DFT results

* ThMgAs2 in #166: r2SCAN meta-GGA E_form -1.16 eV per atom